DFT results

## the gas-phase ligand exchange MoO2(CH3)Br + Al(CH3)3 → MoO2(CH3)2 + Al(CH3)2Br
PW6B95-D3(BJ)//ωB97X-D3(BJ) results
remark: not checked against measurements
reaction enthalpy at 298 K: -25.8 kJ/mol

## surface reaction BH$_{3}$_ads → BH$_{2}$_ads + H_ads on Mo(321) with 6.3 × 10¹⁴ cm⁻² of preadsorbed I, cell cross-section 1.11 nm^2
harmonic transition-state theory on optB88-vdW//rev-vdW-DF2 results
remark: the same calculation in rev-vdW-DF2 missed its lab check on clean surfaces' barriers
log10 of the forward rate constant in s⁻¹ (200 °C): 10.6
log10 of the forward rate constant in s⁻¹ (300 °C): 11.0
log10 of the forward rate constant in s⁻¹ (400 °C): 11.4
log10 of the backward rate constant in s⁻¹ (300 °C, per site at unit coverages): 6.9